First-principles data

* 0.25 ML O(fcc)/Ir(111)-(2×2), C atom (bonded to 3 H and Pt; 4.3 Å above the adsorbate-free surface's top heavy atom; one of 2 alike) of intact adsorbed Pt(MeCp)Me3, adsorbed at a surface density of 0.98 × 10¹⁴ per cm²: PBEsol ΔSCF on r²SCAN+rVV10 geometries (remark: its lab check passed, but had no case like this; a charge-transfer final state, so the main line may lie higher) core-level C 1s binding energy (from the Fermi level, calibrated to one measured line) 284.02 eV
* α-cristobalite SiO2(101) with 4.9 single silanols per nm², C atom (in C9H17HfN2O3; bonded to H, O and 2 C; one of 2 alike) of the adsorbed product of the step O-Hf(C5H5)(NMe2)2* + O3 → O-Hf(NMe2)2(C5H5O3)* (earlier: HfCp(NMe2)3 binds at O-H and loses NMe2 as HNMe2), coverage 0.61 per nm²: PBEsol ΔSCF on r²SCAN+rVV10 geometries (remark: its lab check passed, but had no case like this; the product may have lower forms) core-level C 1s binding energy (from the vacuum level of the adsorbate-free surface, calibrated to one measured line) 291.60 eV
* hydroxylated (-111) surface of monoclinic HfO2 with 2.3 terminal and 2.3 bridging OH groups per nm², C atom (bonded to H and 2 C) of intact adsorbed acetylacetone (enol), adsorbed at a surface density of 0.76 × 10¹⁴ per cm²: HSE06 ΔSCF on r²SCAN+rVV10 geometries (remark: its lab check passed, but had no case like this; at best metastable, as a reacted form is lower; a bond of the surface opens) core-level C 1s binding energy (from the vacuum level of the adsorbate-free surface, calibrated to one measured line) 288.86 eV
* clean monoclinic ZrO2(-111) surface, C atom (bonded to H and 2 C) of intact adsorbed hexafluoroacetylacetone (enol), adsorbed at a surface density of 0.75 × 10¹⁴ per cm²: r²SCAN ΔSCF on r²SCAN+rVV10 geometries (remark: its lab check passed, but had no case like this; at best metastable, as a reacted form is lower) core-level C 1s binding energy (from the vacuum level of the adsorbate-free surface, calibrated to one measured line) 289.46 eV
* F-terminated amorphous Al2O3 (7.2 F nm⁻²), C atom (bonded to 2 H, C and S) of intact adsorbed EtSH, adsorbed at a surface density of 0.90 × 10¹⁴ per cm²: r²SCAN ΔSCF on r²SCAN+rVV10 geometries (remark: its lab check passed, but had no case like this; one small patch, and a learned potential made the glass; the surface is metastable, as it has a lower form; a bond of the surface opens) core-level C 1s binding energy (from the vacuum level of the adsorbate-free surface, calibrated to one measured line) 292.22 eV
* bare (110)-oriented molybdenum surface, C atom (bonded to 2 H, C and S) of intact adsorbed BuSH, adsorbed at a surface density of 0.89 × 10¹⁴ per cm²: RPBE ΔSCF on r²SCAN+rVV10 geometries (remark: its lab check passed, but had no case like this; at best metastable, as a reacted form is lower) core-level C 1s binding energy (from the Fermi level, calibrated to one measured line) 285.08 eV
* uncovered, distorted (100) face of TaN in its cubic phase, C atom (in CF2; bonded to 2 F, and to Ta of the surface) of reacted CF4 (split into CF2 (on Ta) and 2 × F (on Ta)), adsorbed at a surface density of 0.65 × 10¹⁴ per cm²: RPBE ΔSCF on r²SCAN+rVV10 geometries (remark: its lab check passed, but had no case like this; the thin slab distorts; the surface is metastable, as it has a lower form; the slab is probably too thin, so it may be 0.4 eV off; other products may be lower) core-level C 1s binding energy (from the Fermi level, calibrated to one measured line) 286.02 eV
* bare RuAl(110), C atom (bonded to H, C and S, and to Ru of the surface; one of 2 alike) of intact adsorbed thiophene, coverage 1.00 per nm²: PBEsol ΔSCF on r²SCAN+rVV10 geometries (remark: its lab check passed, but had no case like this; at best metastable, as a reacted form is lower) core-level C 1s binding energy (from the Fermi level, calibrated to one measured line) 284.41 eV
* β-Si3N4(0001) with 6.0 F and 6.0 NH per nm², C atom (in C4H10AlO; bonded to H, O and 2 C) of reacted AlMe2(OiPr) (split into C4H10AlFO (with F from the slab, on F) and CH3 (on Si)), adsorbed at a surface density of 0.67 × 10¹⁴ per cm²: HSE06 ΔSCF on r²SCAN+rVV10 geometries (remark: its lab check passed, but had no case like this; other products may be lower) core-level C 1s binding energy (from the vacuum level of the adsorbate-free surface, calibrated to one measured line) 291.33 eV
* bare Rh(111), C atom (in C2H5; bonded to 3 H and C) of reacted ZnEt2 (split into C2H5Zn (on Rh) and C2H5 (on Rh)), coverage 1.01 per nm²: PBEsol ΔSCF on r²SCAN+rVV10 geometries (remark: its lab check passed, but had no case like this; other products may be lower) core-level C 1s binding energy (from the Fermi level, calibrated to one measured line) 284.07 eV
* bare (0001)-oriented ruthenium surface, C atom (in CH3Al; bonded to 3 H and Al) of reacted AlMe2Cl (split into CH3Al (on Ru), CH3 (on Ru) and Cl (on Ru)), adsorbed at a surface density of 0.99 × 10¹⁴ per cm²: RPBE ΔSCF on r²SCAN+rVV10 geometries (remark: its lab check passed, but had no case like this; other products may be lower) core-level C 1s binding energy (from the Fermi level, calibrated to one measured line) 283.50 eV
* clean (100) surface of germanium with p(2×2) ordering of buckled dimers, C atom (in C5MoO5; bonded to O and Mo; one of 5 alike) of reacted Mo(CO)6 (split into C5MoO5 (on Ge) and CO (on Ge)), adsorbed at a surface density of 0.78 × 10¹⁴ per cm²: r²SCAN ΔSCF on r²SCAN+rVV10 geometries (remark: its lab check passed, but had no case like this; other products may be lower; less sure, as electrons probably drifted into a level that the hole pulls down) core-level C 1s binding energy (from the vacuum level of the adsorbate-free surface, calibrated to one measured line) 291.31 eV